DFT results

We ran r²SCAN on r²SCAN+rVV10 geometries on a surface Hf atom (bonded to 6 O, and to N of the adsorbate; 1.3 Å below the adsorbate-free surface's top heavy atom; one of 2 alike) beside the adsorbed product of the step SiMe3(NMe2) → SiMe3* + NMe2* on bare monoclinic HfO2(-111) (coverage 0.76 per nm²) (remark: the product may have lower forms) and found that its ground-state partial charge on Hf from Bader analysis is 2.60 e, its Bader atomic charge q(Hf) in the core-hole final state, hole charge counted is 2.71 e and its initial-state ΔBE(Hf 4f7/2) range across like atoms (max − min) is 0.31 eV.